Computed values

formula, space group, method, ΔE_f [eV per atom], measured
GaVO4, P42/nmc, r²SCAN, -2.3, -
K16PdTi15S40, P1, r2SCANh, -1.5, -
B2O3, P-6, r²SCAN, -2.5, "B2O3 (α, hexagonal, P3121): formation enthalpy -302 kcal/mol (298 K)"
Th2Fe2I, P63/mmc, r²SCAN, -0.4, -
cubic Al₆Sr₄O₁₃, I4̄3m, r²SCAN, -3.3, -
tetragonal AuLa₂Sb₄, P4̄m2, GGA-PBEsol, -0.8, -
cubic V₂Hg₃O₈, P4₃32, r2SCAN+U, -1.4, -
trigonal In₂Hf₃N₂, P3̄m1, r²SCAN, -1.1, -
rhombohedral Ca₃NaSi₈, R3̄m, r²SCAN, -0.3, -
tetragonal OsNi₃₀Si₉, I4/m, r²SCAN, -0.4, -
orthorhombic AlW₆Ge, Pmma, r²SCAN, 0.0, -
trigonal Sc₆Cs₂Se₆S₃, P3̄1m, r2SCAN+rVV10, -2.0, -
tetragonal TiZn₅Li₂S₈, P4̄, r²SCAN, -1.1, -
tetragonal PtSrGe₂Si₂O₁₀, P4̄2₁c, PBE0, -2.2, -
α-PbO2-type TiO₂, -, r2SCAN+U, -3.3, TiO2 (phase not stated): formation enthalpy -3.246 eV/atom (298.15 K)
trigonal WAu₂Ba₄O₆, P3̄m1, r²SCAN, -2.3, -
tetragonal Al₂La₃Ba₂O₉, I4/mmm, r²SCAN, -3.3, -
tetragonal Ru₂Fe₂ZrHfSi₂, P4̄m2, r²SCAN, -0.5, -
tetragonal Al₂CuNaSi, I4/mmm, r²SCAN, -0.1, -
orthorhombic NaCsSbClF₆, Cmc2₁, r²SCAN, -2.6, -
trigonal Ta₃Zr₂C₃N, P3m1, r²SCAN, -1.1, -
orthorhombic Cu(HCO₃)(NO₃), Pmn2₁, r2SCAN+U+rVV10, -0.9, -
Mo6Ni6C, Fd-3m, r²SCAN, -0.1, -
tetragonal CrAlFeO₄, P4₁22, r²SCAN, -2.4, -